Simulation summary

With HSE06+D3(BJ), we obtain for TaPtSe4 in P2/m (remark: doubtful: it includes the strain energy of another functional's geometry) an energy relative to the P-3m1 order with 0% unlike pairs of 107.1 meV/atom.

Calculations on Ga2TeS in P3m1 (ordered, space group P3m1, 17% unlike pairs) with vdW-DF3-opt1 (remark: doubtful: it includes the strain energy of another functional's geometry) yield an energy relative to the P-3m1 order with 0% unlike pairs of 0.491 meV/atom.